Simulation summary

[DFT (LDA)] hexagonal MgTiB4 in P6/mmm, no. 191: bulk modulus B_0 = 203 GPa
[PET-MAD-S 1.6+D3(BJ) (machine-learned potential)] Al5Ga3N8 in Cm: mean atomic volume = 10.7 Å³/atom
[DFT (LDA)] tetragonal NiZn(110) slab, 5.7 Å slab (remark: doubtful: it includes the strain energy of another functional's geometry): E_surf = 2.49 J m⁻²
[DFT-PBEsol] tetragonal Sr2HfRuO6(100) slab in I4/m, no. 87, 11.2 Å slab (remark: doubtful): E_surf = 1.35 J m⁻²
[r2SCAN+rVV10] monoclinic Ge4SnSiN8 in Pm, no. 6 (remark: doubtful: it includes the strain energy of another functional's geometry): heat of formation = -0.32 eV per atom
[DFT-PBEsol] orthorhombic HfW(100) slab in Cmmm, no. 65, 8.3 Å slab: work function = 3.71 eV
[PBE+D3] monoclinic In2Ga2AsP3 in Pm, no. 6: heat of formation = -0.33 eV per atom
[DFT-PBEsol] Al2PAs in P3m1, (11-20) surface, 7.8 Å film: EA = 3.97 eV
[rev-vdW-DF2] orthorhombic thallium(I) iodide in Cmcm, no. 63, isolated sheet, 2-layer: average nearest-neighbor distance = 3.318 Å, geometric thickness (center to center of the outermost atoms) = 10.11 Å, mean interlayer distance = 6.505 Å
[PBE+D3(BJ)] monoclinic In2AlGaSe2Te2 in Pm, no. 6 (remark: doubtful: the gap is so narrow that the bands may be inverted): direction-averaged hole mass m_h (harmonic mean) = 0.104 m_e
[DFT (LDA)] orthorhombic W2MoSi6 in C222, no. 21: cell parameter a = 4.561 Å, b-axis length = 7.907 Å, lattice parameter c = 6.568 Å, crystallographic density D_x = 8.862 g/cm^3, average nearest-neighbor distance = 2.547 Å, minimum nearest-neighbour distance = 2.541 Å
[DFT (LDA)] PbCdI4 in P2/m (remark: doubtful): direction-averaged hole mass m_h (harmonic mean) = 1.143 m_e